Calculated properties

Calculations on 3R-CaSi2 in R-3m with r2SCAN yield an ω_p (E ∥ a) of 1.8 eV and a c-axis plasma frequency of 2.5 eV.
With r2SCAN, we obtain for LaMg8Zn4 in I4/mmm a plasma frequency of 4.5 eV, an rms Fermi velocity of 0.75 ×10⁶ m/s, a logarithmic moment ω_ln of the Eliashberg function of 14 meV, an Allen–Dynes root-mean-square phonon frequency ω_2 of 19 meV, an electron-phonon coupling constant λ times mean square phonon energy of 88 meV² and a median phonon energy weighted by α²F(ω)/ω of 13 meV.
Calculations on hexagonal Ir2Mg4GeSi in No. 187 with r2SCAN yield a plasma frequency of 5.1 eV, an rms Fermi velocity of 0.90 ×10⁶ m/s, a logarithmic moment ω_ln of the Eliashberg function of 18 meV, an Allen–Dynes root-mean-square phonon frequency ω_2 of 25 meV, an electron-phonon coupling constant λ times mean square phonon energy of 150 meV² and a median phonon energy weighted by α²F(ω)/ω of 16 meV.
With r2SCAN, we obtain for SrNiSi3 in I4mm a plasma frequency of 4.9 eV, an rms Fermi velocity of 0.70 ×10⁶ m/s, a logarithmic moment ω_ln of the Eliashberg function of 24 meV, an Allen–Dynes root-mean-square phonon frequency ω_2 of 28 meV, an electron-phonon coupling constant λ times mean square phonon energy of 350 meV² and a median phonon energy weighted by α²F(ω)/ω of 24 meV.
Calculations on hexagonal NiYP in No. 194 with r2SCAN yield an ω_p (E ∥ a) of 3.9 eV and a c-axis plasma frequency of 3.0 eV.
With r2SCAN, we obtain for antiperovskite InTi3C a plasma frequency of 2.9 eV, an rms Fermi velocity of 0.28 ×10⁶ m/s, a N(E_F) for both spins of 0.62 per eV per atom, an electron–phonon coupling constant λ of 0.29, an electron–phonon transport coupling constant λ_tr of 0.33 and a phonon energy ħω where cumulative λ_tr(ω) reaches λ_tr/2 of 24 meV.
Calculations on tetragonal AuHf in No. 129 with r2SCAN yield a plasma frequency of 4.5 eV, an rms Fermi velocity of 0.57 ×10⁶ m/s, a logarithmic moment ω_ln of the Eliashberg function of 12 meV, an Allen–Dynes root-mean-square phonon frequency ω_2 of 14 meV, an electron-phonon coupling constant λ times mean square phonon energy of 48 meV² and a median phonon energy weighted by α²F(ω)/ω of 12 meV.
Calculations on hexagonal In2Sr in No. 194 with r2SCAN yield a plasma frequency of 1.6 eV, an rms Fermi velocity of 0.55 ×10⁶ m/s, a logarithmic moment ω_ln of the Eliashberg function of 10 meV, an Allen–Dynes root-mean-square phonon frequency ω_2 of 12 meV, an electron-phonon coupling constant λ times mean square phonon energy of 13 meV² and a median phonon energy weighted by α²F(ω)/ω of 11 meV.
Calculations on cubic InPd2Y in No. 225 with r2SCAN yield a plasma frequency of 5.9 eV, an rms Fermi velocity of 0.73 ×10⁶ m/s, a logarithmic moment ω_ln of the Eliashberg function of 7.1 meV, an Allen–Dynes root-mean-square phonon frequency ω_2 of 9.4 meV, an electron-phonon coupling constant λ times mean square phonon energy of 55 meV² and a median phonon energy weighted by α²F(ω)/ω of 6.9 meV.
With PBEsol + SOC, we obtain for L12 Pt3Mg a plasma frequency of 5.5 eV, an rms Fermi velocity of 0.40 ×10⁶ m/s, a N(E_F) for both spins of 1.08 per eV per atom, an electron–phonon coupling constant λ of 0.49, an electron–phonon transport coupling constant λ_tr of 0.50 and a phonon energy ħω where cumulative λ_tr(ω) reaches λ_tr/2 of 13 meV.
Calculations on tetragonal AlGa2Ta in No. 119 with PBEsol + SOC yield a plasma frequency of 1.9 eV, an rms Fermi velocity of 0.40 ×10⁶ m/s, a N(E_F) for both spins of 0.14 per eV per atom, an electron–phonon coupling constant λ of 0.09, an electron–phonon transport coupling constant λ_tr of 0.10 and a phonon energy ħω where cumulative λ_tr(ω) reaches λ_tr/2 of 19 meV.
Calculations on trigonal PtB in No. 164 with PBEsol + SOC yield a plasma frequency of 2.6 eV, an rms Fermi velocity of 0.57 ×10⁶ m/s, a N(E_F) for both spins of 0.09 per eV per atom, an electron–phonon coupling constant λ of 0.10, an electron–phonon transport coupling constant λ_tr of 0.11 and a phonon energy ħω where cumulative λ_tr(ω) reaches λ_tr/2 of 11 meV.
Calculations on monoclinic Nb5TiC4 in No. 12 with r2SCAN yield a plasma frequency of 3.1 eV, an rms Fermi velocity of 0.36 ×10⁶ m/s, a N(E_F) for both spins of 0.37 per eV per atom, an electron–phonon coupling constant λ of 0.35, an electron–phonon transport coupling constant λ_tr of 0.37 and a phonon energy ħω where cumulative λ_tr(ω) reaches λ_tr/2 of 24 meV.
Calculations on tetragonal ZnPt5P in No. 123 with r2SCAN yield a plasma frequency of 4.4 eV, an rms Fermi velocity of 0.52 ×10⁶ m/s, a logarithmic moment ω_ln of the Eliashberg function of 11 meV, an Allen–Dynes root-mean-square phonon frequency ω_2 of 15 meV, an electron-phonon coupling constant λ times mean square phonon energy of 76 meV² and a median phonon energy weighted by α²F(ω)/ω of 10 meV.
With PBEsol + SOC, we obtain for tetragonal Al3AuY in No. 107 a plasma frequency of 4.0 eV, an rms Fermi velocity of 0.71 ×10⁶ m/s, a logarithmic moment ω_ln of the Eliashberg function of 14 meV, an Allen–Dynes root-mean-square phonon frequency ω_2 of 21 meV, an electron-phonon coupling constant λ times mean square phonon energy of 110 meV² and a median phonon energy weighted by α²F(ω)/ω of 12 meV.
Calculations on orthorhombic Re4NdSi2 in No. 58 with PBEsol yield a plasma frequency of 2.7 eV, an rms Fermi velocity of 0.31 ×10⁶ m/s, a N(E_F) for both spins of 0.45 per eV per atom, an electron–phonon coupling constant λ of 0.47, an electron–phonon transport coupling constant λ_tr of 0.42 and a phonon energy ħω where cumulative λ_tr(ω) reaches λ_tr/2 of 15 meV.